Simulation summary

Formula & Symmetry & Method & Result \\
\hline
LiTlMnBr4 & I-4 & r2SCAN+U+rVV10 shifted to the HSE06 gap & index of refraction at 589 nm for light polarized perpendicular to the c-axis 1.96; refractive index nc at 589 nm 1.89 \\
Na3AcSb2Se6 & C2/m, no. 12 & r2SCAN+rVV10 shifted to the HSE06 gap & n(589 nm, E ⊥ ab) 3.27; RI at 589 nm (along b) 3.64; na(589 nm) 3.66 \\
Ba2PdPH & P21/m, no. 11 & r2SCAN+rVV10 shifted to the HSE06 gap & RI at 589 nm (along b) 3.54; n (λ = 589 nm, E nearly ⊥ ab) 3.29; real part of the refractive index at 589 nm with the electric field 5° off the a axis 3.63 \\
La10Se19 & P42/n, no. 86 & r2SCAN+rVV10 shifted to the HSE06 gap & index of refraction at 589 nm for light polarized perpendicular to the c-axis 4.47; refractive index nc at 589 nm 3.12 \\
C4H5F2NO2 & P21/c & r2SCAN+rVV10 shifted to the HSE06 gap & real part of the refractive index at 589 nm with the electric field 11° off the a axis 1.54; refractive index at 16° from [001] at a wavelength of 589 nm 1.58; RI at 589 nm (along b) 1.62 \\
K2RuF5 & C2/m, no. 12 & r2SCAN shifted to the HSE06 gap & real part of the refractive index at 589 nm with the electric field 50° off the a axis 1.55; refractive index at 22° from [001] at a wavelength of 589 nm 1.57; RI at 589 nm (along b) 1.57 \\
Sr2B5O9(OH) & P21/c, no. 14 & r2SCAN shifted to the HSE06 gap & RI at 589 nm (along b) 1.59; na(589 nm) 1.63; n(589 nm, E ⊥ ab) 1.64 \\
Ti2V2O7 & C2/m, no. 12 & r2SCAN+U shifted to the HSE06 gap & n(589 nm, E ⊥ ab) 2.15; RI at 589 nm (along b) 2.15; na(589 nm) 2.24 \\
BaMnMoO6 & P312 & r2SCAN+U shifted to the HSE06 gap & index of refraction at 589 nm for light polarized perpendicular to the c-axis 2.35; refractive index nc at 589 nm 2.18 \\
KIn2UCl8 & P2/m, no. 10 & r2SCAN+rVV10 shifted to the HSE06 gap & n(589 nm, E ⊥ ab) 1.67; RI at 589 nm (along b) 1.97; na(589 nm) 2.00 \\
CsRbTlSb & Imm2 & r2SCAN shifted to the HSE06 gap with spin–orbit coupling & na(589 nm) 3.34; RI at 589 nm (along b) 2.13; refractive index nc at 589 nm 2.45 \\
Tl2Ba2PbCu2O8 & I4/mmm & r2SCAN shifted to the HSE06 gap & index of refraction at 589 nm for light polarized perpendicular to the c-axis 5.07; refractive index nc at 589 nm 2.60 \\
TlZnGaO4 & R3m, no. 160 & r2SCAN shifted to the HSE06 gap & index of refraction at 589 nm for light polarized perpendicular to the c-axis 2.28; refractive index nc at 589 nm 2.24 \\
C5H7FO4 & P21/c, no. 14 & r2SCAN+rVV10 shifted to the HSE06 gap & RI at 589 nm (along b) 1.54; refractive index at 16° from [001] at a wavelength of 589 nm 1.57; real part of the refractive index at 589 nm with the electric field 13° off the a axis 1.65 \\
KSbIF3 & P-1, no. 2 & r2SCAN shifted to the HSE06 gap & refractive index at 56° from [001] at a wavelength of 589 nm 1.81; refractive index at 37° from [001] at a wavelength of 589 nm 2.03; refractive index for 589 nm light polarised at an angle of 41° to the b-axis 2.10 \\
HgNb2O6 & C2/m, no. 12 & r2SCAN shifted to the HSE06 gap & RI at 589 nm (along b) 2.11; refractive index at 25° from [001] at a wavelength of 589 nm 2.21; real part of the refractive index at 589 nm with the electric field 47° off the a axis 2.31 \\